We ran PET-MAD-S 1.6 (machine-learned potential) on Mg<sub>2</sub>Hg<sub>2</sub>SSe<sub>3</sub> [P3m1] (remark: without LO-TO splitting) and found that its highest optical phonon frequency at Γ is 352 cm-1.

We ran r²SCAN on Ag5Sn2 [P4/mmm] (remark: doubtful: it relaxed to a cell whose proportions differ from the given one's by over 8%; without LO-TO splitting) and found that its highest optical phonon frequency at Γ is 159 cm-1.

We ran MACE-MPA-0 (machine-learned potential) on Ni2Ag3Cu2 [C2/m] (remark: without LO-TO splitting) and found that its highest optical phonon frequency at Γ is 201 cm-1.

When Zr<sub>3</sub>ZnN<sub>2</sub> [P6<sub>3</sub>/mmc] is calculated with PET-MAD-S 1.6 (machine-learned potential) (remark: without LO-TO splitting), the highest optical phonon frequency at Γ is 494 cm-1.

We ran PBEsol on RuAuCd<sub>2</sub>In<sub>2</sub> [P4/mmm] (remark: without LO-TO splitting) and found that its highest optical phonon frequency at Γ is 201 cm-1.

We ran BEEF-vdW on KHBr<sub>2</sub> [I4/mcm] (remark: without LO-TO splitting) and found that its highest optical phonon frequency at Γ is 747 cm-1.

When MgPbSnS<sub>3</sub> [P3m1] is calculated with BEEF-vdW (remark: without LO-TO splitting), the highest optical phonon frequency at Γ is 274 cm-1.

We ran PET-OMat-S (machine-learned potential) on CoNiSn [F-43m] (remark: not the ground state; without LO-TO splitting) and found that its highest optical phonon frequency at Γ is 237 cm-1.

When RbUO<sub>3</sub>Cl [P2<sub>1</sub>/m] is calculated with r²SCAN (remark: without LO-TO splitting), the highest optical phonon frequency at Γ is 840 cm-1.

We ran MACE-MPA-0 (machine-learned potential) on Zr4InBi [Cmmm] (remark: without LO-TO splitting) and found that its highest optical phonon frequency at Γ is 142 cm-1.

When Ac<sub>2</sub>SiBr<sub>2</sub> [P-3m1] is calculated with rev-vdW-DF2 (remark: without LO-TO splitting), the highest optical phonon frequency at Γ is 257 cm-1.

When Si<sub>4</sub>Ge<sub>3</sub>Sn [Pmm2] (+4.5% equibiaxial strain in (010)) is calculated with PBEsol (remark: without LO-TO splitting), the highest optical phonon frequency at Γ is 371 cm-1.

We ran SevenNet-l3i5 (machine-learned potential) on Mn<sub>2</sub>Hg<sub>2</sub>S<sub>3</sub>Te [Pmmm] (remark: not the ground state; without LO-TO splitting) and found that its highest optical phonon frequency at Γ is 240 cm-1.

We ran SevenNet-0 (machine-learned potential) on IrPt<sub>12</sub>Ga<sub>3</sub> [P4/mmm] (remark: without LO-TO splitting) and found that its highest optical phonon frequency at Γ is 153 cm-1.

When WCo<sub>12</sub> [Im-3] is calculated with SevenNet-l3i5 (machine-learned potential) (remark: without LO-TO splitting), the highest optical phonon frequency at Γ is 312 cm-1.

When Pd<sub>3</sub>Sn<sub>7</sub> [Im-3m] is calculated with PET-OMat-S (machine-learned potential) (remark: without LO-TO splitting), the highest optical phonon frequency at Γ is 171 cm-1.